{"formula": "product complex (PC) for the silylation WOF4(g) + Si2Cl6(g) → WO(SiCl3)F3(g) + SiCl3F(g)", "case": "multiplicity = 1", "xc": "ωB97X-D3(BJ)", "r_W–F (bond cleaved in the reaction) [angstrom]": 2.56, "tungsten-fluorine bond order from Mayer analysis for the bond that the reaction breaks": 0.09, "length of the silicon–silicon bond that breaks during the reaction [angstrom]": 4.30, "Mayer bond order of the Si-Si bond cleaved in the reaction": 0.00, "distance between the W and Si atoms that become bonded in the reaction [angstrom]": 2.60, "Mayer bond order of the new W–Si bond made by the reaction": 0.85}
{"formula": "product complex (PC) for the ligand exchange W(CH3)F5(g) + Al(CH3)3(g) → W(CH3)2F4(g) + Al(CH3)2F(g)", "case": "multiplicity = 1", "xc": "ωB97X-D3(BJ)", "r_W–F (bond cleaved in the reaction) [angstrom]": 2.14, "tungsten-fluorine bond order from Mayer analysis for the bond that the reaction breaks": 0.40, "r_Al–C (bond cleaved in the reaction) [angstrom]": 4.36, "aluminum-carbon bond order from Mayer analysis for the bond that the reaction breaks": 0.00, "distance between the W and C atoms that become bonded in the reaction [angstrom]": 2.11, "Mayer bond order of the new W–C bond made by the reaction": 1.08}
{"formula": "the gas-phase abstraction WOF4 + SiCl3 → WOF3 + SiCl3F", "xc": "ωB97X-D3(BJ)", "first reactant's reacting W–F bond length [angstrom]": 1.85, "W-F Mayer BO (reacting bond, reactant 1)": 1.02, "q(W) (Hirshfeld, reactant 1) [e]": 1.01}